Calculated properties

We ran rSCAN on the (110) face of TiVGe₄ (titanium vanadium germanide) (F222, orthorhombic) (8.6 Å thick) and found that its DOS within ~0.2 eV of EF is 0.457 states/eV per atom, its electron spin polarization in an energy window around EF is 15.28 % and its highest spin magnetic moment among all atomic sites is 1.807 Bohr magnetons.

When MgZn₄S₄O (Imm2, orthorhombic) is calculated with r²SCAN, the direction-averaged hole mass mh (harmonic mean) is 0.586 mₑ, the highest Γ-point phonon frequency of the simulation cell is 466.5 cm⁻¹ and the mixing energy relative to MgZn₄O₅ and MgZn₄S₅ in the Imm2 structure is 4.369 meV/atom.

When the (11-20) face of Zn₅SSe₂Te₂ (R3m, rhombohedral) (8.1 Å thick) is calculated with PBEsol, the ionization potential is 5.5 eV.

We ran PBE+D3(BJ) on an ultrathin sheet of TaSnS₄ (tantalum tin sulfide) (P2/m, monoclinic) (1-layer slab) and found that its cleavage energy is 0.4 J m⁻².